NiFe₄ (space group I4/mmm, No. 139) by PET-OMat-S (machine-learned potential) => shear modulus (Hill average) 55.12 GPa, Young's modulus (Hill average) 146.6 GPa, elastic constant C11 172.1 GPa, elastic constant C12 138.8 GPa, elastic constant C13 119.7 GPa, elastic constant C33 187.8 GPa
Pt3Au2Cu, (100) film, about 9 Å thick (on the ordered crystal's own axes) by revPBE => work function 4.9 eV
Ga₂NAs (space group R3m, No. 160), (11-20)-oriented surface, 7.2 Å thick layer by DFT-PBEsol => calculated band gap 0.6 eV
ordered SrSe₀.₂₅S₀.₇₅ (space group Pm-3m, No. 221) by DFT-PBE => longitudinal speed of sound in a polycrystal 4.808 km/s, transverse speed of sound in a polycrystal 2.853 km/s, elastic Debye temperature 307.1 K
galena (PbS), (110)-oriented surface, 8.3 Å thick layer by DFT-PBE (remark: doubtful: it includes the strain energy of another functional's geometry) => surface energy 0.3 J/m²
Sn₂S₂SeTe (space group P3m1, No. 156), P-on-S substitution (P_S) (site 3 of 4), 1/12 substitution by PBE+D3(BJ) => lattice constant a 3.787 Å, lattice constant c 24.14 Å, mean distance from the doped site to its 3 nearest neighbours 2.595 Å, change in volume per atom -0.513 %
Zr₂SrBaO₆ (space group Fm-3m, No. 225) by AM05 => electron effective mass 0.50 electron masses
Co3O4 (space group Fd-3m), neutral H interstitial, 28-atom cell, O-rich by AM05 (remark: doubtful: it includes the strain energy of another functional's geometry) => formation energy 1.2 eV
Si₂CGe (space group R3m, No. 160), (11-20)-oriented surface, 10.0 Å thick layer by MACE-MPA-0 (machine-learned potential) => surface energy 0.6 J/m²
Ni₂Sc (space group Fd-3m, No. 227), neutral N in an interstitial position (Nᵢ), 24-atom simulation cell by DFT-PBEsol => density of states within about 0.4 eV of the Fermi level 0.691 states/eV per atom
W₃S₅Se (space group Cm, No. 8) by PBE+D3(BJ) => volume 18 Å³ per atom
Ga-I, (010)-oriented surface, 11.5 Å thick layer by DFT-PBEsol => density of states within about 0.2 eV of the Fermi level 0.566 states/eV per atom
Sn2Ge3CSi4 (space group Cm) by DFT-r2SCAN => mean distance from Ge to its 4 nearest neighbours 2.371 Å, mean distance from C to its 4 nearest neighbours 2.147 Å
ordered Mg₀.₂Zn₀.₈Te (space group R3m, No. 160), (11-20)-oriented surface, 6.5 Å thick layer by WC (remark: doubtful: it includes the strain energy of another functional's geometry) => surface energy 0.4 J/m²
GaSc₂N₃ (space group I4/mmm, No. 139) by WC => calculated band gap 0.3 eV
C15 Mo₂Zr (space group Fd-3m, No. 227), Hf-on-Zr substitution (Hf_Zr), dopant: Hf, 25% by DFT-PBEsol => density of states within about 0.4 eV of the Fermi level 0.613 states/eV per atom